Computed values

The (010) surface of SrCuMnTe3 (space group P21/m) (8.3 Å film) was studied in HSE06, where its magnetic moment equals 0.7 μB per atom.
The (100) facet of Co$_{3}$Pt$_{2}$Ni$_{4}$ (space group C2/m, No. 12) (slab thickness = 11.4 Å) was studied in HSE06 (remark: doubtful: the cells may be in different spin or electronic states, so their differences needn't come from the stated change), where its magnetic moment equals 1.2 μB per atom.